Computed values

Formula, Symmetry, Theory, Result
KSc3Se4, P63/mmc, r2SCAN, "relative spread of the superconducting gap over the Fermi surface (r2SCAN, with any SOC correction) 79 %; r2SCAN London penetration depth λL in the clean limit, including any SOC correction 93 nm; intrinsic coherence length ξ0 (r²SCAN, SOC-corrected where applicable) 122 nm; product λ⟨ω²⟩ of EPC constant and mean square phonon frequency in r2SCAN, with any SOC correction 167 meV²; Allen-Dynes logarithmic average frequency ωln (r2SCAN, any SOC correction included) 14.4 meV"
rock-salt dysprosium monoselenide, -, r2SCAN, "relative spread of the superconducting gap over the Fermi surface (r2SCAN, with any SOC correction) 67 %; r2SCAN London penetration depth λL in the clean limit, including any SOC correction 41 nm; coherence length ξ of the defect-free superconductor 127 nm; product λ⟨ω²⟩ of EPC constant and mean square phonon frequency in r2SCAN, with any SOC correction 100 meV²; Allen-Dynes logarithmic average frequency ωln (r2SCAN, any SOC correction included) 8.2 meV"